First-principles data

With r²SCAN, we obtain for tungsten interstitial in amorphous Al3O3N (charge +1, mean over cells' lowest sites) (remark: this method missed its lab check; a learned potential made the glass) a shortest W–X distance (X = any atom) of 2.04 Å.